[transition-state theory on ωB97M-V//r2SCAN+rVV10] non-crystalline HfO2 with 6.7 surface OH groups per square nanometer, reaction O-H* + HfCp2Me2 → O-Hf(C5H5)Me2* + CpH (HfCp2Me2 = bis(cyclopentadienyl)dimethylhafnium) at a full inhibitor layer of acetylacetone (enol) (bound by Hacac + OH* → C5H7O2* + H2O; 3.3 per nm²), at a gas pressure of 10 Pa, in a 1.19 nm² simulation cell (remark: not checked against measurements; from a constrained structure, not a true saddle; one patch of a glass that a learned potential made; the final products' energy is unknown; with estimated vibrations): log₁₀ of the net reaction rate per surface site (s⁻¹) at 150 °C, side reactions ignored = -45.7, log₁₀ of the net reaction rate per surface site (s⁻¹) at 250 °C, side reactions ignored = -37.5, log₁₀ of the net reaction rate per surface site (s⁻¹) at 350 °C, side reactions ignored = -31.9
[transition-state theory on rev-vdW-DF2//r2SCAN+rVV10] bare Mo(110), reaction Hf(NMe2)4 → Hf(NMe2)3* + NMe2* (Hf(NMe2)4 = tetrakis(dimethylamido)hafnium), 1.12 nm² cell, gas at 10 Pa (remark: this method missed its lab check on sticking probabilities; a higher saddle may lie on the way; the product can fall back, so it assumes a further step that takes 1 s; with estimated vibrations): log₁₀ of the net reaction rate per surface site (s⁻¹) at 150 °C, side reactions ignored = 2.9, log₁₀ of the net reaction rate per surface site (s⁻¹) at 250 °C, side reactions ignored = 2.4, log₁₀ of the net reaction rate per surface site (s⁻¹) at 350 °C, side reactions ignored = 2.0, log₁₀ of the net reaction rate per surface site (s⁻¹) at 450 °C, side reactions ignored = 1.8